DFT results

Zr$_2$NbCo$_6$Sn$_3$ (space group Immm) / GGA-PBEsol / total magnetic moment per atom 0.5 μB/atom
MnPdNi$_2$ (space group P4/mmm) / WC / total magnetic moment per atom 1.2 μB/atom
Ni$_2$VPO$_7$ (space group Cm) / HISS / total magnetic moment per atom 0.4 μB/atom
Co$_3$Ge (space group I4/mmm) / DFT-LDA / total magnetic moment per atom 0.4 μB/atom